{"compound": "manganese nickel fluoride MnNiF4", "space_group": "No. 65", "method": "MACE-MPA-0 (machine-learned potential)", "isotropic shear modulus μ (Hill approximation) [GPa]": 39.27, "Hill-averaged Young's modulus [GPa]": 104.5}
{"compound": "α-ZrSi", "space_group": "Pnma", "method": "WC", "electronic DOS in a window of about ±0.2 eV centered on the Fermi energy [states/eV per atom]": 0.265}
{"compound": "hexagonal NiSe", "space_group": "P63/mmc", "method": "SCAN", "remark": "doubtful: it includes the strain energy of another functional's geometry", "formation energy [eV per atom]": -0.2, "lab value": "NiSe (phase not stated): formation enthalpy -14.1 kcal/mol (298 K)"}
{"compound": "Sn4S5Se3", "space_group": "P3m1", "method": "PET-OMat-S+D3(BJ) (machine-learned potential)", "remark": "without LO-TO splitting", "highest phonon wavenumber at q = 0 (without LO–TO splitting) [cm-1]": 337}
{"compound": "intermetallic RhNi", "space_group": "No. 166", "system": "at the lattice parameters of CoNi", "method": "r²SCAN", "electronic DOS in a window of about ±0.2 eV centered on the Fermi energy [states/eV per atom]": 1.062, "Fermi velocity averaged over the Fermi surface [10⁵ m/s]": 4.400, "spin polarisation of the electronic states near the Fermi level [%]": -28.02, "largest atomic spin magnetic moment [Bohr magnetons]": 0.786}
{"compound": "GeSe2", "space_group": "I-42d", "system": "+1.5% uniaxial strain along [001]", "method": "GGA-PBE", "mean transverse strain ε_trans [%]": -0.811}
{"compound": "Tb3Co6Sn5", "space_group": "Immm", "method": "GGA-PBE", "lattice parameter a [Å]": 4.304, "b lattice parameter [Å]": 9.718, "c [Å]": 12.39}
{"compound": "intermetallic CaPd2", "space_group": "No. 227", "system": "at the lattice parameters of CaAl2", "method": "DFT-LDA", "electronic DOS in a window of about ±0.2 eV centered on the Fermi energy [states/eV per atom]": 0.594}